{"formula": "MoSi2", "sg": "No. 139", "case": "dissolved Cu, rich limits set by the pure elements or spontaneous vacancies, ignoring other compounds", "xc": "RPBE on r²SCAN geometries", "remark": "not checked against measurements; may not be converged with the cell's size; this route is in doubt", "equilibrium interstitial diffusion activation energy Q in the Mo-rich limit, measured from its lowest-energy site [eV]": 5.59, "equilibrium interstitial diffusion activation energy Q in the Si-rich limit, measured from its lowest-energy site [eV]": 4.90}
{"formula": "TiC", "sg": "No. 225", "case": "dissolved W, rich limits set by the pure elements or spontaneous vacancies, ignoring other compounds", "xc": "RPBE on r²SCAN geometries", "remark": "not checked against measurements; a lower, disordered structure isn't counted; this route is in doubt", "equilibrium interstitial diffusion activation energy Q in the Ti-rich limit, measured from its lowest-energy site [eV]": 10.73, "equilibrium interstitial diffusion activation energy Q in the C-rich limit, measured from its lowest-energy site [eV]": 11.23}
{"formula": "Nb4N3", "sg": "No. 139", "case": "dissolved Ru, rich limits set by the pure elements or spontaneous vacancies, ignoring other compounds", "xc": "RPBE on r²SCAN geometries", "remark": "not checked against measurements", "equilibrium interstitial diffusion activation energy Q in the Nb-rich limit, measured from its lowest-energy site [eV]": 5.96, "equilibrium interstitial diffusion activation energy Q in the N-rich limit, measured from its lowest-energy site [eV]": 7.33}
{"formula": "WC", "sg": "No. 187", "case": "dissolved Mg, rich limits set by the pure elements or spontaneous vacancies, ignoring other compounds", "xc": "r2SCAN", "remark": "not checked against measurements", "equilibrium interstitial diffusion activation energy Q in the W-rich limit, measured from its lowest-energy site [eV]": 7.97, "equilibrium interstitial diffusion activation energy Q in the C-rich limit, measured from its lowest-energy site [eV]": 8.43}
{"formula": "Ti5Si3", "sg": "No. 193", "case": "dissolved Ru, rich limits set by the pure elements or spontaneous vacancies, ignoring other compounds", "xc": "r2SCAN", "remark": "not checked against measurements", "equilibrium interstitial diffusion activation energy Q in the Ti-rich limit, measured from its lowest-energy site [eV]": 1.91, "equilibrium interstitial diffusion activation energy Q in the Si-rich limit, measured from its lowest-energy site [eV]": 2.91}
{"formula": "TaSi2", "sg": "No. 180", "case": "dissolved Au, rich limits set by the pure elements or spontaneous vacancies, ignoring other compounds", "xc": "optB86b-vdW on r²SCAN geometries", "remark": "not checked against measurements", "equilibrium interstitial diffusion activation energy Q in the Ta-rich limit, measured from its lowest-energy site [eV]": 4.95, "equilibrium interstitial diffusion activation energy Q in the Si-rich limit, measured from its lowest-energy site [eV]": 4.27}
{"formula": "TiB2", "sg": "P6/mmm", "case": "dissolved Cu, rich limits set by the pure elements or spontaneous vacancies, ignoring other compounds", "xc": "RPBE on r²SCAN geometries", "remark": "not checked against measurements; may not be converged with the cell's size; this route is in doubt", "equilibrium interstitial diffusion activation energy Q in the Ti-rich limit, measured from its lowest-energy site [eV]": 6.89, "equilibrium interstitial diffusion activation energy Q in the B-rich limit, measured from its lowest-energy site [eV]": 7.16}
{"formula": "CoSi2", "sg": "No. 225", "case": "dissolved Li, rich limits set by the pure elements or spontaneous vacancies, ignoring other compounds", "xc": "RPBE on r²SCAN geometries", "remark": "not checked against measurements", "equilibrium interstitial diffusion activation energy Q in the Co-rich limit, measured from its lowest-energy site [eV]": 2.41, "equilibrium interstitial diffusion activation energy Q in the Si-rich limit, measured from its lowest-energy site [eV]": 2.41}